| Compound | Space group | Theory | Electronic mean free path ℓ at T = 300 K calculated with r²SCAN [nm] |
|---|---|---|---|
| KAlGe | P4/nmm | phonons alone in r2SCAN, at 300 K | 7.8 |
| NiBeSi | F4̄3m | phonons alone in r2SCAN, at 300 K | 4.1 |
| LiCa₂PtN₂ | Pmmm | phonons alone in r2SCAN, at 300 K | 64.4 |
| Os2HfAl | Fm-3m | phonons alone in r2SCAN, at 300 K | 5.2 |
| Y₂GaSn₃ | Amm2 | phonons alone in r2SCAN, at 300 K | 5.3 |
| Sc3As2S | I4/mmm | phonons alone in r2SCAN, at 300 K | 11.4 |
| MgTi₄C₂S | P6̄m2 | phonons alone in r2SCAN, at 300 K | 10.8 |
| ThPtSi | I4₁md | phonons alone in r2SCAN, at 300 K | 2.0 |
| Y₂AgCd | P4/mmm | phonons alone in r2SCAN, at 300 K | 4.3 |
| MoCoP₂ | P6₃/mmc | phonons alone in r2SCAN, at 300 K | 5.0 |
| TiNbMoB2 | Pmc21 | phonons alone in r2SCAN, at 300 K | 19.0 |
| Y₂PBr₂ | P3̄m1 | phonons alone in r2SCAN, at 300 K | 9.6 |